Simulation summary

* the reaction CHCHCHCHC* → CHCCHCHC* + H* on Ru(10-11): rev-vdW-DF2 (remark: this method missed its lab check; the saddle is mainly another motion than the bond's breaking) transition-state energy relative to the adsorbed reactant 0.79 eV
* the reaction COH* → OH* + C* on Mo(110): optB88-vdW//rev-vdW-DF2 (remark: the same calculation in rev-vdW-DF2 missed its lab check) transition-state energy relative to the adsorbed reactant 0.69 eV